First-principles data

Calculations on monoclinic B3NPAs(010) surface (Cm, #8) (slab thickness = 4.4 Å) with HSE06 yield a calculated energy band gap of 0.8 eV. With HSE06, we obtain for tetragonal PtV7(100) surface (I4/mmm, #139) (slab thickness = 10.5 Å) a calculated energy band gap of 0.0 eV. Calculations on rhombohedral Zn6Ti(0001) surface (R-3m, #166) (slab thickness = 6.9 Å) with HSE06 yield a calculated energy band gap of 0.0 eV. Calculations on a 2D form of trigonal MoSnPtS6 (P312, #149) (3 ML) with rVV10 yield a calculated energy band gap of 0.2 eV. With MS1, we obtain for tetragonal GaRuMg(110) surface (I4mm, #107) (slab thickness = 13.5 Å) a calculated energy band gap of 0.0 eV. Calculations on rhombohedral AlAg2Ba(10-10) surface (R-3m, #166) (slab thickness = 7.9 Å) with HISS+SOC yield a calculated energy band gap of 0.0 eV. With r2SCAN, we obtain for tetragonal InNa4Br5(100) surface (I4/m, #87) (slab thickness = 9.6 Å) a calculated energy band gap of 3.4 eV. Calculations on hexagonal HNiOCl(11-20) surface (P63mc, #186) (slab thickness = 8.3 Å) with HSE06 yield a calculated energy band gap of 4.1 eV. Calculations on tetragonal Al4Cu2Ir2Ru(100) surface (I-4m2, #119) (slab thickness = 8.1 Å) with HSE12s yield a calculated energy band gap of 0.0 eV. With HSEsol+SOC, we obtain for tetragonal BiAu2Sr2 (P4/mbm, #127) a calculated energy band gap of 0.0 eV. With r2SCAN+SOC, we obtain for La2Sc3 (R-3m) a calculated energy band gap of 0.0 eV. With HSE06, we obtain for orthorhombic SnMgBaAs2(100) surface (Cmc21, #36) (slab thickness = 6.8 Å) a calculated energy band gap of 0.0 eV. With r2SCAN, we obtain for a (11-20) film of FrLuS2 (about 8 Å thick (on the ordered crystal's own axes), with K for the outermost Fr) a calculated energy band gap of 2.8 eV. With r2SCAN, we obtain for monoclinic AgYCaSrSe4 (P2/m, #10) a calculated energy band gap of 1.3 eV. Calculations on orthorhombic CdCaBaSb2(100) surface (Cmc21, #36) (slab thickness = 9.4 Å) with LDA yield a calculated energy band gap of 0.7 eV. Calculations on monoclinic Al8Ir2Ge(010) surface (C2/m, #12) (slab thickness = 14.2 Å) with PBEsol yield a calculated energy band gap of 0.0 eV. Calculations on cubic beryllium oxide(110) surface (F-43m, #216) (slab thickness = 8.1 Å) with HSE06 yield a calculated energy band gap of 7.4 eV. In experiments on bulk BeO (P63mc), the band gap is 10.6 eV. Calculations on tetragonal AlCd2AgS4(100) surface (I-42m, #121) (slab thickness = 5.7 Å) with HSE06 yield a calculated energy band gap of 2.5 eV. With HSE06, we obtain for orthorhombic Rh2B(010) surface (Pnma, #62) (slab thickness = 7.5 Å) a calculated energy band gap of 0.0 eV. With HSE06, we obtain for tetragonal CoIr2Mo(100) surface (I4/mmm, #139) (slab thickness = 5.7 Å) a calculated energy band gap of 0.0 eV. Calculations on trigonal PtRbO6I (P312, #149) with vdW-DF2 yield a calculated energy band gap of 2.2 eV. Calculations on tetragonal Sn4Ni (P4/nbm, #125) with HSE03 yield a calculated energy band gap of 0.0 eV. With HSE06, we obtain for monoclinic InZnBa(010) surface (C2/m, #12) (slab thickness = 5.0 Å) a calculated energy band gap of 0.0 eV. Calculations on the (010) surface of Ag2CdGeSeTe3 (Cm) (13.3 Å film) with PBEsol+D3 yield a calculated energy band gap of 0.4 eV. Calculations on ZrTe2 (C2/m) with HSE06 yield a calculated energy band gap of 0.0 eV. Calculations on InCu5Ga2 (I4/mmm) with HSE06 yield a calculated energy band gap of 0.0 eV. With WC, we obtain for Pb8Se3Te2S3 (P2/m) (remark: doubtful: the gap is so narrow that the bands may be crossed or inverted) a calculated energy band gap of 0.1 eV. With HSE06, we obtain for TiNi6Al (P4/mmm) a calculated energy band gap of 0.0 eV. With PBEsol+DMFT, we obtain for tetragonal chromium phosphide(100) surface (I41md, #109) (slab thickness = 10.5 Å) a calculated energy band gap of 0.0 eV. Calculations on orthorhombic Sc7Ge2Te2(010) surface (Imm2, #44) (slab thickness = 20.6 Å) with HSE06 yield a calculated energy band gap of 0.0 eV. Calculations on a (100) slab of Al2Ga2Mn3 (about 8 Å thick, orientation given in the ordered crystal's axes, with thallium in place of the outermost aluminum) with LDA yield a calculated energy band gap of 0.0 eV. Calculations on monoclinic NbHf2Sc3N6(010) surface (C2/m, #12) (slab thickness = 14.1 Å) with HSE06 yield a calculated energy band gap of 0.0 eV.